Simulation summary

We ran r2SCAN on Hf2TaAlB8 (space group P6/mmm) and found that its mean Bader basin volume (Hf) is 11.5 Å³, its mean Bader basin volume (Ta) is 11.3 Å³, its mean Bader basin volume (Al) is 4.3 Å³ and its mean Bader basin volume (B) is 9.2 Å³. We ran r2SCAN on rhombohedral Nb3O (space group R-3c) and found that its colour CIELAB (L*) is 80, its colour CIELAB (a*) is 1, its colour CIELAB (b*) is 2 and its colour CIELAB (C*) is 2. We ran r2SCAN on monoclinic AlCa2F8 (space group C2/m) and found that its mean Bader charge (Ca) is 1.71 e, its mean Bader charge (Al) is 2.64 e and its mean Bader charge (F) is -0.76 e. We ran HSE06 on orthorhombic MgSO3 (space group Pnma) and found that its computed band gap is 6.64 eV. When triclinic Au2I6Br (space group P-1) is calculated with r2SCAN+rVV10, the formation energy is -0.01 eV per atom. We ran HSE06 on cubic NiNa6Br6Cl2 (space group Fm-3m) and found that its computed band gap is 3.83 eV. We ran r2SCAN on TlCuAlF6 (space group C2) and found that its electron mass (at 7° from the normal to the bc plane) is 11 m_e and its electron mass (at 7° from c) is 36 m_e. We ran r2SCAN on tetragonal InIr4La2Si3 (space group P-4m2) and found that its resistivity times mean free path along worst axis is 22.5 ×10⁻¹⁶ Ω m². When trigonal Be2NaRb3F8 (space group P-3m1) is calculated with r2SCAN shifted to the HSE06 gap, the refractive index at long wavelengths is 1.40, the electronic permittivity is 1.96, the refractive index at 589 nm is 1.40, the birefringence at long wavelengths is 0.002, the birefringence at 589 nm is 0.002 and the Abbe number is 120. When triclinic CuPbF6 (space group P-1) is calculated with r2SCAN+U, the mean Bader basin volume (Pb) is 13.0 Å³, the mean Bader basin volume (Cu) is 8.7 Å³ and the mean Bader basin volume (F) is 14.6 Å³. We ran r2SCAN+U shifted to the HSE06 gap on monoclinic Fe5O3F7 (space group C2) and found that its refractive index at 589 nm (along b) is 1.87, its refractive index at 589 nm (at 43° from c) is 1.99 and its refractive index at 589 nm (at 43° from a) is 2.12. When Pd8AgAs2 (space group Cm) is calculated with r2SCAN, the field gradient Vzz (Ag) is 4.71 ×10²¹ V/m², the field gradient's asymmetry (Ag) is 0.15, the field gradient Vzz (As) is -3.82 ×10²¹ V/m², the field gradient's asymmetry (As) is 0.91, the quadrupole coupling size (As) is 28.7 MHz and the highest NQR line (As) is 16.2 MHz. When orthorhombic Sn6NiY2 (space group Cmmm) is calculated with r2SCAN, the formation energy is -0.49 eV per atom. When SrCeN2 (space group R-3m) is calculated with r2SCAN, the electrons per atom (filled shells, Ce 5d) is 1.9, the band centre from the valence band top (filled shells, Ce 5d) is -1.83 eV, the electrons per atom (filled shells, Ce 4f) is 0.9, the band centre from the valence band top (filled shells, Ce 4f) is -0.68 eV, the electrons per atom (filled shells, N 2p) is 4.2 and the band centre from the valence band top (filled shells, N 2p) is -1.13 eV. When KSi2BO6 (space group P212121) is calculated with r2SCAN, the electrons per atom (filled shells, O 2p) is 5.1 and the band centre from the valence band top (filled shells, O 2p) is -2.86 eV. When Y6PdP2Se3 (space group C2/m) is calculated with r2SCAN, the absorption of a small sphere in water (400 to 700 nm) is 16 μm²/μm³ and the absorption of a small sphere in water (700 to 1350 nm) is 16 μm²/μm³.